Mg3ZnSn2O8 (magnesium zinc tin oxide) (space group Imm2), neutral Sn-site vacancy, 28-atom host supercell, chemical potentials taken from the elemental phases | r2SCAN+D3(BJ) | E_f: 11.18 eV